Calculated properties

ZrRh5Zn2 (I4/mmm, tetragonal) by r²SCAN -> ε1 at 633 nm -2.3, imaginary part of the dielectric function at 633 nm 36
AgAu4In (Cmmm) by r²SCAN -> ε1 at 633 nm -17, imaginary part of the dielectric function at 633 nm 8.2
PtZnSi (Pnma) by r²SCAN -> ε1 at 633 nm -1.0, imaginary part of the dielectric function at 633 nm 21
PtAg5 (Cmmm, orthorhombic) by r²SCAN -> ε1 at 633 nm -9.4, imaginary part of the dielectric function at 633 nm 9.4
SrMgGa2 (Pnma) by r²SCAN -> ε1 at 633 nm 2.9, imaginary part of the dielectric function at 633 nm 16
Pd12InSn3 (P4/mmm) by r²SCAN -> ε1 at 633 nm -11, imaginary part of the dielectric function at 633 nm 32
CuSnOS (P4/nmm, tetragonal) by r²SCAN+rVV10 -> ε1 at 633 nm 1.6, imaginary part of the dielectric function at 633 nm 1.7
Sr2Bi (I4/mmm, tetragonal) by r²SCAN+rVV10 -> ε1 at 633 nm 11, imaginary part of the dielectric function at 633 nm 4.8
ordered Ba0.5Ca0.5AuGe (P-3m1, trigonal) by r²SCAN -> ε1 at 633 nm 9.8, imaginary part of the dielectric function at 633 nm 13
Mg5Pt4Zn4 (I4/m, tetragonal) by r²SCAN -> ε1 at 633 nm -14, imaginary part of the dielectric function at 633 nm 16
MgTiAu2 (Fm-3m, cubic) by r²SCAN -> ε1 at 633 nm 0.27, imaginary part of the dielectric function at 633 nm 13
Ag2Au7Ga2 (Immm) by r²SCAN -> ε1 at 633 nm -19, imaginary part of the dielectric function at 633 nm 13
La2IrZn2 (C2/m, monoclinic) by r²SCAN -> ε1 at 633 nm -1.7, imaginary part of the dielectric function at 633 nm 16
Ti3Pt2Ga3 (P-62m, hexagonal) by r²SCAN -> ε1 at 633 nm -2.6, imaginary part of the dielectric function at 633 nm 24
ZrPd5Sn (P4/mmm) by r²SCAN -> ε1 at 633 nm 3.2, imaginary part of the dielectric function at 633 nm 41
La2Rh3 (Cmce, orthorhombic) by r²SCAN -> ε1 at 633 nm 3.1, imaginary part of the dielectric function at 633 nm 26
AgCuSn2Se4 (Fmm2, orthorhombic) by r²SCAN+rVV10 -> ε1 at 633 nm 5.7, imaginary part of the dielectric function at 633 nm 4.1
Ta4AlSiC2 (P-6m2, hexagonal) by r²SCAN -> ε1 at 633 nm -3.5, imaginary part of the dielectric function at 633 nm 26
TiV5W6 (Immm, orthorhombic) by r²SCAN -> ε1 at 633 nm 1.2, imaginary part of the dielectric function at 633 nm 24
La3IrIn3Sn2 (P-62m, hexagonal) by r²SCAN -> ε1 at 633 nm 6.7, imaginary part of the dielectric function at 633 nm 20
Ni3Zn2Ge (P-3m1, trigonal) by r²SCAN -> ε1 at 633 nm -2.5, imaginary part of the dielectric function at 633 nm 11
Y2HfZn6 (P6/mmm, hexagonal) by r²SCAN -> ε1 at 633 nm -6.6, imaginary part of the dielectric function at 633 nm 13
Mg6Ni2In (Immm) by r²SCAN -> ε1 at 633 nm -11, imaginary part of the dielectric function at 633 nm 24
Ca2Ni4PtAs3 (P-4m2, tetragonal) by r²SCAN -> ε1 at 633 nm -5.6, imaginary part of the dielectric function at 633 nm 15
Mg3Ag4Ga4 (C2/m) by r²SCAN -> ε1 at 633 nm -14, imaginary part of the dielectric function at 633 nm 28
Pd4AuBi (C2/m, monoclinic) by r²SCAN -> ε1 at 633 nm -7.3, imaginary part of the dielectric function at 633 nm 21
La2RuB10 (Pbam, orthorhombic) by r²SCAN -> ε1 at 633 nm 8.9, imaginary part of the dielectric function at 633 nm 12
ordered Hf0.25Zr0.75Ru (R-3m, rhombohedral) by r²SCAN -> ε1 at 633 nm 5.1, imaginary part of the dielectric function at 633 nm 24
Sr2Mo3As3 (P-6m2, hexagonal) by r²SCAN -> ε1 at 633 nm 15, imaginary part of the dielectric function at 633 nm 15
Cu5ZnAl4 (P4/mmm, tetragonal) by r²SCAN -> ε1 at 633 nm -16, imaginary part of the dielectric function at 633 nm 40
Sr2Zn3In4Sn (P-4m2, tetragonal) by r²SCAN -> ε1 at 633 nm -2.8, imaginary part of the dielectric function at 633 nm 26
BaCaNi3 (P3m1, trigonal) by r²SCAN+rVV10 -> ε1 at 633 nm -3.3, imaginary part of the dielectric function at 633 nm 11